DFT results

- regular As-As bond near the Al2O3/As-terminated In0.5Ga0.5As(001) interface, 1.2 Å into the In0.5Ga0.5As from interface 1, the upper As-terminated (001) face of In0.5Ga0.5As against Al2O3, total charge 0, reaction: among the atoms of As-As + HCl, a step that breaks As-As and As-H and forms As-As and As-H: r²SCAN (remark: one path at one site in one model; a more direct path may be much lower; only H's modes are counted, with one too many at the saddle; not checked against measurements) zero-point correction to the forward barrier (with hydrogen) -0.099 eV, zero-point correction to the forward barrier (with deuterium) -0.070 eV, zero-point correction to the reverse barrier (with hydrogen) -0.103 eV, zero-point correction to the reverse barrier (with deuterium) -0.073 eV, zero-point correction to the reaction energy (with hydrogen) 0.004 eV, zero-point correction to the reaction energy (with deuterium) 0.003 eV
- a C dangling bond (backed by three Si) near the interface of SiO2 on the polar faces of 4H-SiC (model 3), 0.8 Å into the 4H-SiC from interface 2, the C face, (000-1), of 4H-SiC against SiO2, total charge +1, reaction: C-H + H on an anion → bare C + H2: r²SCAN (remark: one path at one site in one model; only H's modes are counted; the same calculation in HSE06 missed its lab check) zero-point correction to the forward barrier (with hydrogen) -0.256 eV, zero-point correction to the forward barrier (with deuterium) -0.181 eV, zero-point correction to the reverse barrier (with hydrogen) -0.052 eV, zero-point correction to the reverse barrier (with deuterium) -0.036 eV, zero-point correction to the reaction energy (with hydrogen) -0.205 eV, zero-point correction to the reaction energy (with deuterium) -0.145 eV